Simulation summary

Si(100)-(2×1), with one Br on each dimer atom, one impact of a neutral 25 eV Xe atom, incident along the normal, aimed at a point 0.1 Å from the highest Si atom, on a line that passes 0.77 Å from Br 2.1 Å above the top and 0.10 Å from Si at the top, slab at 0 K, depths below the host's highest atom, negative above it
functional: r2SCAN molecular dynamics
remark: one trajectory, not a mean
E$_{k}$(slab) after 675.3 fs: 4.10 eV

a-Al$_{2}$O$_{3}$ on a-InGaZnO$_{4}$, O atom (bonded to 3 Al at 1.82 to 2.13 Å and 1 In at 2.13 Å; bonded to the added In; 4.0 Å into the amorphous Al2O3 from the interface) at In on Al's site (charge 0; 5.1 Å into the amorphous Al2O3 from the interface) in a stack
functional: DFT-HSE06
remark: one small model of the interface
IAO-derived net atomic charge q(O) in the ground state: -0.84 e

GaAlAs$_{2}$ (P-4m2) containing 1.4×10²¹ Si atoms/cm³ in place of 6.25% of the As atoms, ordered-alloy model without spin-orbit coupling, periodic arrangement of neutral dopant atoms, undoped bulk r2SCAN cell dimensions
functional: HSE06 on r2SCAN geometries
remark: not checked against measurements
E$_{VBM}$ − E$_{F}$ of the pure host at equal hole concentration with a homogeneous compensating background charge: 0.297 eV

gaseous SiCp, name: (cyclopentadienyl)silicon
functional: G0W0@ωB97X-D3(BJ)//ωB97X-D3(BJ)
remark: not checked against measurements
binding energy of occupied level 13 counted down from the HOMO, degenerate levels counted once: 17.8 eV
binding energy of occupied level 14 counted down from the HOMO, degenerate levels counted once: 18.3 eV
binding energy of occupied level 15 counted down from the HOMO, degenerate levels counted once: 22.7 eV
binding energy of occupied level 16 counted down from the HOMO, degenerate levels counted once: 23.2 eV
binding energy of occupied level 17 counted down from the HOMO, degenerate levels counted once: 27.4 eV

SiHCl$_{3}$ on Ni/Si-terminated NiSi(111) with 2.6 preadsorbed PF$_{3}$ per nm², slab area 1.16 × 10⁻¹⁴ cm² per cell
functional: rev-vdW-DF2
remark: this method missed its lab check on clean surfaces
chemisorption or physisorption energy (negative if bound): -0.36 eV
change in adsorbate binding energy from the clean surface (positive = weakened, negative = strengthened): 0.04 eV

single adsorbed cobalt atom on (0001)-oriented titanium strained 3% in biaxial tension
functional: DFT-PBEsol
remark: functionals disagree on its spin
d$_{min}$(adatom–Ti) at the saddle point of the lowest-energy hopping path: 2.20 angstrom
saddle-point height over the outermost atom of the clean surface, lowest-energy hopping path: 1.52 angstrom
size of the adatom's Hirshfeld spin moment at the activated state of the easiest hop: 0.05 μB

monoclinic ZrO$_{2}$, Al$_{\mathrm{Zr}}$-Ga$_{\mathrm{Zr}}$ pair, charge -1, spin 1/2, about C1 symmetry, nucleus: Zr with 7 O at 2.05 to 2.35 Å, 4.89 Å from the atom with the most spin
functional: r2SCAN on HSE06 geometries
remark: this charge is never the stable one; the isotropic part lacks core polarization; in a test radical the isotropic part was over 25% off the all-electron value
⁹¹Zr anisotropic hyperfine coupling constant b (A∥ = a + 2b): -0.44 MHz

gaseous YCp2(SiH3), name: bis(cyclopentadienyl)(silyl)yttrium
functional: ωB97M-V without VV10//ωB97X-D3(BJ)
dipole moment: 4.80 D

hydroxylated (0001) surface of α-Al$_{2}$O$_{3}$ with a bridging OH density of 15.3 nm⁻², Cl atom (in CH3AlClO3; bonded to Al; accepting 2 H bonds from O) of the adsorbed product of the step O-AlMeCl* + O3 → O-AlCl(CH2-OOOH)* (earlier: AlMe2Cl monomer binds at O-H and loses Me as CH4), 0.73 nm⁻² coverage
functional: HSE06 ΔSCF on r2SCAN+rVV10 geometries
remark: its lab check passed, but had no case like this; the product may have lower forms
BE(Cl 2p3/2) relative to E$_{vac}$ of the surface prior to adsorption (single-line experimental calibration): 202.22 eV

pristine (001) facet of m-HfO$_{2}$, surface O atom (bonded to Hf, and to C of the adsorbate; 0.6 Å above the adsorbate-free surface's top heavy atom) beside intact adsorbed Mo(CO)6, 0.95 nm⁻² coverage
functional: PBEsol ΔSCF on r2SCAN+rVV10 geometries
remark: its lab check passed, but had no case like this; the surface is metastable, as it has a lower form; a bond of the surface opens
BE(O 1s) relative to E$_{vac}$ of the surface prior to adsorption (single-line experimental calibration): 537.35 eV
O 1s relative binding energy (substrate line set to zero): 1.17 eV

β-Si3N4(0001) with 6.0 NH2 and 6.0 NH per nm², band of the twist of NH2 bonded to Hf and Si (mixed with the rock of NH2 bonded to Hf and Si; the lower in wavenumber of 2 such; one mode per cell) at the reacting site after the step N-HfCl2(NH2)* + NH3 → N-HfCl(NH2)2* + HCl (earlier: HfCl4 binds at N-H and loses Cl as HCl, then NH3 replaces the grafted group's Cl with NH2, releasing HCl), 1.5 nm² cell
functional: rev-vdW-DF2
remark: such values missed their lab check in r2SCAN+rVV10; the product may have lower forms
harmonic vibrational frequency: 923 1/cm

alpha-quartz SiO$_{2}$ (P3$_{2}$21), As$_{\mathrm{Si}}$-Hf$_{\mathrm{Si}}$ pair, most stable geometry for each charge state
functional: DFT-r2SCAN
remark: not checked against measurements
minimum eigenvalue of the elastic dipole tensor P(q = +1), electron chemical potential at the VBM (positive for a defect that expands the host): -1.7 eV
elastic dipole tensor, middle principal component, q = +1, E$_{F}$ at VBM, positive if the defect expands the lattice: 4.8 eV
largest principal value of the elastic dipole tensor in charge state +1 with the Fermi level at the VBM (positive for lattice expansion): 9.3 eV

Mn_Al substitutional defect at the coincidence-site interface of RuAl(110) and TiN(111) with N termination of TiN, A = 1.64 nm² per solute, coincidence lattice of 13:21 surface meshes, azimuthal rotation 11.3°, TiN strained by 1.7% and -1.2%
functional: DFT-PBEsol
remark: the same calculation in r2SCAN missed its lab check; an idealized interface, with no sites tried inside the TiN
solute-induced change in the work of separation per solute atom in the Rice-Wang model, solute on the RuAl side after fracture (negative = embrittling): -0.11 eV

amorphous In-Ga oxide (In:Ga = 2:1), In atom (bonded to 5 O at 2.08 to 2.40 Å), defect-free, quenched sample 6
functional: HSE06 on r2SCAN geometries
remark: such values missed their lab check, which had only other elements; a learned potential made the glass
C_Q(¹¹⁵In): -108 MHz

amorphous ternary oxide containing indium and zinc in a mole ratio of 1 to 3, Zn atom (bonded to 5 O; to 4 O without the defect; 2.67 Å from the defect) at interstitial H (charge -1; as a hydroxyl; nearest metals Zn at 2.5 Å, Zn at 2.6 Å, Zn at 2.7 Å, Zn at 2.7 Å and Zn at 2.8 Å)
functional: DFT-r2SCAN
remark: such values missed their lab check; a learned potential made the glass; it may ionize in a larger cell; metals trap two of the electrons, and in HSE06 such forms are almost never as stable as charge +1; includes a lasting rearrangement of the glass
⁶⁷Zn quadrupole coupling C_Q (eQV_zz/h): -32.3 MHz
η$_{Q}$: 0.83

amorphous In-Ga-Zn oxide (In:Ga:Zn = 4:1:1), In atom (bonded to 6 O at 2.09 to 2.26 Å), defect-free, quenched sample 7
functional: HSE06 on r2SCAN geometries
remark: such values missed their lab check, which had only other elements; a learned potential made the glass
C_Q(¹¹⁵In): 147 MHz

melt-quenched amorphous InGaZnO$_{4}$ (quench rate 3 K/ps), metal atom (of those within 4 Å) whose 1s level changes most at an O vacancy (charge +2)
functional: r2SCAN ΔSCF
remark: not checked against measurements; a learned potential made the glass; without the cell's charged background, about 0.2 eV higher per unit of positive charge; some sites aren't minima in HSE06; most sites include a lasting rearrangement of the glass
Ga 2p BE shift vs. the defect-free film's Ga mean (average of 11 Ga sites): 0.54 eV
lowest Ga 2p chemical shift from the mean gallium binding energy in the defect-free film (11 sites where the atom is gallium): -0.45 eV
Ga 2p core-level binding energy shift relative to the Ga average in the defect-free film (maximum over 11 sites where the atom is Ga): 1.56 eV
Ga 2p BE shift vs. the defect-free film's Ga mean (average of the 4 sites with 3 O as bonded neighbors): 1.10 eV
Ga 2p BE shift vs. the defect-free film's Ga mean (average of the 5 sites with 4 O as bonded neighbors): 0.10 eV

C at the Σ5 (310)[001] symmetric tilt grain boundary in fcc Au, one solute atom per 0.54 nm²
functional: RPBE
remark: the same calculation in r2SCAN missed its lab check
minimum segregation energy over all sites, relative to an interstitial site in bulk Au (negative if bound): -0.76 eV

Al(dmap)Cl adsorbed on Al/Cu-terminated θ-CuAl2(101), dmap: 1-dimethylamino-2-propoxide
functional: rev-vdW-DF2
remark: this method missed its lab check
E$_{form}$ (ref. Al(s), CH$_{4}$(g), H$_{2}$O(g), NH$_{3}$(g), HCl(g), H$_{2}$(g)): 0.26 eV

WSi$_{2}$ (I4/mmm), W$_{\mathrm{Si}}$
functional: PBEsol + dilute-defect thermodynamics with r2SCAN vibrations
remark: not checked against measurements; may not be converged with the cell's size
base-10 logarithm of the equilibrium number of defects per lattice site at 400 °C in the stoichiometric compound: -32.2
base-10 logarithm of the equilibrium number of defects per lattice site at 400 °C in off-stoichiometric material with 0.2 at.% excess silicon: -50.4
base-10 logarithm of the equilibrium number of defects per lattice site at 400 °C in off-stoichiometric material with 0.2 at.% excess tungsten: -2.7

initially bare GaN(10$\bar{1}$0) after substitution of 2.0 N per nm², each by 3 F, periodic surface cell, 0.99 nm² in area
functional: r2SCAN+rVV10
remark: from a provisional projection
mean ICOHP for F-Ga pairs where the added F binds to 1 Ga: -7.41 eV
mean fluorine–gallium bond order (ICOBI) for added fluorine bound to 1 Ga: 0.71

amorphous In-Ga-Zn-O (In:Ga:Zn = 5:1:6), O atom (bonded to 3 In and 1 Zn; 2.50 Å from the defect) at an O vacancy with one H 2.0 Å away (charge -1; as H on metal; the missing O was bonded to 1 In, 1 Ga and 1 Zn; the metals nearest to the vacant site are Zn at 1.6 Å, Ga at 1.7 Å, In at 2.3 Å, Zn at 3.4 Å and In at 3.4 Å)
functional: LAK on r2SCAN geometries
remark: such values missed their lab check; a learned potential made the glass; it may ionize in a larger cell; metals trap two of the electrons, and in HSE06 such forms are almost never as stable as charge +1
nuclear quadrupole coupling constant C_Q of ¹⁷O: -1.47 MHz

bare Cu(111), O atom (bonded to C; O-C 1.14 Å; one of 2 alike) of intact adsorbed Co2(CO)8, coverage 1.14 per nm²
functional: r2SCAN ΔSCF on r2SCAN+rVV10 geometries
remark: not checked against measurements; at best metastable, as a reacted form is lower
initial-state part of the O 1s shift (relative to O bonded to C in gaseous Co2(CO)8, a mean over 6 such atoms, after adding the adsorbate-free surface's work function): 0.02 eV

rutile TiO$_{2}$, Mn$_{\mathrm{Ti}}$, charge 0, spin 3/2, about D2h symmetry, nucleus: O with 1 Mn at 1.90 Å and 2 Ti at 1.93 to 2.00 Å, 1.9 Å from the atom with the most spin, mean of 4 alike
functional: r2SCAN on HSE06 geometries
remark: in a test radical the isotropic part was over 25% off the all-electron value
isotropic hyperfine parameter a for ¹⁷O: -1.32 MHz
¹⁷O anisotropic hfi parameter (A∥ − a)/2: 2.81 MHz